DFT-r2SCAN run on KSrCuH4 [P21/m, no. 11] finished: effective hole mass parallel to b = 2.3 mₑ, valence-band hole effective mass at an angle of 4° to a = 23 mₑ
DFT-r2SCAN run on Na4RuH6 [R-3c, no. 167] finished: linear pressure coefficient of Eg = 59.7 meV/GPa, computed volume deformation potential of the band gap aV = -1.44 eV, computed direct band gap deformation potential ∂Eg,dir/∂ln V = -1.47 eV, bulk modulus under hydrostatic loading = 24.2 GPa
r²SCAN+U run on MnZrO3 [R-3, no. 148] finished: me* = 2.60 mₑ
r²SCAN+rVV10 run on PtSbSe4 [C2/m, no. 12] finished: shear elastic modulus = 17.0 GPa, modulus of elasticity = 44.7 GPa, Poisson's ratio = 0.31, density ρ = 7.30 g/cm³, bulk modulus under hydrostatic loading = 33.7 GPa, elastic anisotropy index Aᵁ = 2.1